At the VASP (PBEsol with hybrid band edges) level, Li-doped CuI (10^18.5 cm⁻³) grown at 350 °C with an anion share of 1 shows a log10 of the free hole concentration p in cm⁻³ of 19.48, an acceptor ionization energy of 0.150 eV, a base-10 logarithm of the compensating charge per cubic centimeter of 17.88, a log₁₀(solubility/cm⁻³) of 21.44 and a chemical-potential supersaturation of -0.363 eV. According to r2SCAN, Na2SiTeO6 (P-1) has a stabilisation energy of the self-trapped hole relative to the delocalised hole of 1.51 eV and a hole polaron level above the VBM of 3.23 eV. At the r2SCAN level, Hf2Ti2MoSn3 (C2/m) (remark: the magnetic order is undecided) shows a net spin moment of 0.07 μB per atom. At the r2SCAN level, SrRh2 (P63/mmc) shows a ρ_calc of 8.57 g/cm3, an energy above the convex hull of competing phases of 12 meV atom⁻¹, a cohesive energy of 4.48 eV/atom and a density of states at the Fermi level of 0.76 per eV per atom. As measured, SrRh2 (Cu2Mg type (C15), Fd-3m) has a density of 8.605 g/cm³. At the r2SCAN level, Sr3La4O9 (P-3m1) shows a ΔEf of -3.40 eV/atom. At the r2SCAN level, Rh5Ir3AuBe (P4mm) shows a net spin moment of 0.00 μB per atom. According to r2SCAN, NiAsSe(210) (P213) (spin-unpolarized) has a workfunction of 5.00 eV. According to r2SCAN, In2Ge3Te3O18 (P321) has an average volume per atom of 10.8 A^3/atom. According to our DFT code (PBE), Au3Pd on Re-covered Ir(111) with an applied strain of +0.8% at 90 °C has a centre of gravity of the d band of -3.98 eV, a lowest exchange energy Eex with the second layer of 0.85 eV, a frequency of the M–CO stretching mode for atop-bound CO of 399 cm^-1 and a surface coverage of adsorbed CO of 0.25 ML. At the DFT code (PBEsol) level, Si: the Si(001) surface with 1 Cl, 1 F and 2 H added, structure 5239c7 shows a ΔE vs. initial structure of 0.04 eV. According to our DFT code (PBEsol), Ge: germanium with 1 B, 1 Sn and 2 H added, and 3 Ge removed, in charge state −1, structure 504d90 has a ΔE vs. initial structure of -0.44 eV. According to RPBE, La2Pt2Pb(201) (P4/mbm) has a RPBE ΔE_ads(*C) of 3.47 eV, a ΔE_CH3* (RPBE) of 0.79 eV and a C adsorption energy minus CH3 adsorption energy (RPBE) of 2.68 eV.